Computed values

1. TiN(111) bearing a full monolayer of O on the next N sites, one third of them capped with H, vs. amorphous SiO₂ at 4.1 OH/nm², initial uptake of HfCl4 after the inhibitor butylphosphonic acid (100 Pa; a full layer wherever it stays), partial pressure of the precursor: 10 Pa: transition-state theory on r2SCAN+rVV10 (no better than guessing on published processes) (remark: this method missed its lab check on sticking probabilities; first steps on ideal surfaces, not a film's selectivity; one patch of a glass that a learned potential made; the slab has a lower form; this approach missed its lab check on selectivity; uptake on SiO2 may be too high; uptake on oxidised TiN is rough) log10(rate on oxidised TiN / rate on SiO₂) at 150 °C 0.0, log10(rate on oxidised TiN / rate on SiO₂) at 250 °C 0.0, log10(rate on oxidised TiN / rate on SiO₂) at 350 °C 0.0